Calculated properties

* Ag2CuAl in C2/c: TPSS (remark: doubtful: it includes the strain energy of another functional's geometry) energy difference ΔE with respect to the Cm arrangement having 100% dissimilar-atom pairs 4.932 meV per atom
* SnGe2Si7 in R3m, +0.75% biaxial strain in the (0001) plane: GGA-PBE a 4.015 Å, c-axis length 48.74 Å, mass per unit volume 3.372 g/cm^3, ⟨dNN⟩ 2.401 Å, shortest Ge–neighbor distance in the first coordination shell 2.431 Å, longest Ge–neighbour distance in the first coordination sphere 2.672 Å
* Ge5SiN8 in Pm, -1% biaxial strain in the (100) plane: PBE+D3(BJ) calculated VBM–CBM gap 2.7 eV
* Al4NPSb2 in R3m, at 1 GPa: GGA-PBEsol density of states N(E) averaged over approximately EF ± 0.2 eV 0.204 states/eV per atom